According to LAK ΔSCF on r2SCAN geometries, a Zr atom (bonded to 5 O at 2.05 to 2.18 Å and 1 N at 2.72 Å; 2.4 Å from the defect's centre; 2.7 Å into the amorphous ZrO2 from the electrode's outer plane) at an O vacancy (1.9 Å into the amorphous ZrO2 from the electrode's outer plane) in a stack of TiN(001)/a-ZrO2/TiN(001) stack with 5.2 extra O atoms per nm² (remark: atoms' shifts narrowly missed their lab check; one small model of the interface; a lower structure may be missing; a final state screened by an electron from the metal, up to 1 eV under the poorly screened one; the shift's zero is unsure by a few tenths of an eV) has a Zr 3d XPS chemical shift from the mean binding energy 3–5.5 Å from the metal electrode in defect-free amorphous ZrO2 of -0.40 eV. At the r2SCAN ΔSCF level, Zr-site Os in baddeleyite (ZrO2) (charge -2, atom: Zr with 7 O at 2.03 to 2.45 Å and 1 Os at 2.79 Å, 2.8 Å from the defect) (remark: such values missed their lab check, which had only other elements) shows a ΔEB(Zr 3d) relative to the perfect crystal of -1.10 eV, an initial-state term of ΔEB(Zr 3d) (defective minus perfect crystal) of -0.61 eV and a final-state relaxation contribution to the Zr 3d BE shift from the perfect-lattice value of -0.49 eV.